Te-I (-0.75% (0001) biaxial strain) was studied in PET-OMat-S+D3(BJ) (machine-learned potential), where its lowest optical phonon frequency at Γ (imaginary shown as negative) equals 80.99 cm^-1. RbKAs2F12 (P-1) was studied in PET-MAD-S 1.6 (machine-learned potential), where its lowest optical phonon frequency at Γ (imaginary shown as negative) equals 47.64 cm^-1. δ′-NbN (P63/mmc) (+1% biaxial strain in the (0001) plane) was studied in GGA-PBE, where its lowest optical phonon frequency at Γ (imaginary shown as negative) equals 157.0 cm^-1. Within GGA-PBEsol, GeO8Si3 (Immm, no. 71) (-1.5% (001) biaxial strain) is found to have a lowest optical phonon frequency at Γ (imaginary shown as negative) of 186.7 cm^-1, an ε∞ (isotropic average) of 3.604 and a zero-frequency electronic refractive index (directional average) of 1.898. GeSi3TiV (C2, no. 5) was studied in SevenNet-l3i5 (machine-learned potential), where its lowest optical phonon frequency at Γ (imaginary shown as negative) equals 125.8 cm^-1. SnGeO4 (I-4m2) (-1.2% uniaxial strain along [001]) was studied in PBE+D3(BJ), where its lowest optical phonon frequency at Γ (imaginary shown as negative) equals 126.7 cm^-1. Within MACE-MPA-0+D3(BJ) (machine-learned potential), Al2MgO6Sn (R32, no. 155) is found to have a lowest optical phonon frequency at Γ (imaginary shown as negative) of -222.3 cm^-1. damiaoite (In2Pt) was studied in SevenNet-0 (machine-learned potential), where its lowest optical phonon frequency at Γ (imaginary shown as negative) equals 108.3 cm^-1.